Calculated properties

* ordered AgInTe1.5Se0.5 (C2, no. 5): r2SCAN meta-GGA bulk modulus 44 GPa
* MgCd3Hg3S7 (Cm, no. 8): DFT (PBEsol) bulk modulus 60 GPa
* BaBrI (P-62m, no. 189): AM05 bulk modulus 28 GPa
* ordered Mg0.6Cd0.2Zn0.2S0.6Se0.4 (Cm, no. 8): PET-OMAD-S (machine-learned potential) bulk modulus 56 GPa
* HfTiGe (I4/mmm, no. 139): DFT (PBEsol) bulk modulus 141 GPa
* NaBaNb2O6 (P4/mmm, no. 123): MACE-MPA-0 (machine-learned potential) bulk modulus 162 GPa
* Na2ZnSnS4 (I-42m): r2SCAN meta-GGA bulk modulus 42 GPa
* Mg3Y3CuZn2 (P-62m, no. 189): PET-OMat-S (machine-learned potential) bulk modulus 56 GPa
* V2MoGe2 (P4/mbm, no. 127): PET-OMat-S (machine-learned potential) bulk modulus 173 GPa
* Hf2CrIn (P4/mmm, no. 123): PET-OMat-S (machine-learned potential) bulk modulus 107 GPa
* Ag2Au6Sn (Imm2): DFT (PBEsol) bulk modulus 142 GPa
* In3Ga3As2Sb4 (Cm, no. 8): SevenNet-l3i5 (machine-learned potential) bulk modulus 40 GPa
* Ni2AgCu5 (Pmm2, no. 25): EAM (force field) bulk modulus 125 GPa
* HfPd2Au6 (C2/m, no. 12): MACE-MPA-0 (machine-learned potential) bulk modulus 143 GPa
* TaTi3Mo2 (P4/mmm): EAM (force field) bulk modulus 162 GPa
* Sr3Pt4Zn4 (I-43m, no. 217): HSE06 hybrid DFT bulk modulus 70 GPa
* ordered Mg0.5Zn0.5Sc (P4/mmm, no. 123): PET-OMAD-S (machine-learned potential) bulk modulus 56 GPa
* ZrTa2Nb3 (P4/mmm, no. 123): PET-OMAD-S (machine-learned potential) bulk modulus 135 GPa
* Ti3MoC3N (R3m, no. 160): DFT (PBEsol) bulk modulus 299 GPa
* Ba2SrAu2Zn2As4 (C2/m, no. 12): PET-MAD-S 1.6+D3(BJ) (machine-learned potential) bulk modulus 58 GPa
* SnGeSeTe (R3m): SevenNet-l3i5 (machine-learned potential) bulk modulus 34 GPa
* Ta8Rh (I4/mmm, no. 139): PET-OMat-S (machine-learned potential) bulk modulus 199 GPa
* La4PoTe3 (Pm-3m): r2SCAN meta-GGA bulk modulus 56 GPa
* Sc3BiTe2 (I4/mmm, no. 139): DFT (PBEsol) bulk modulus 68 GPa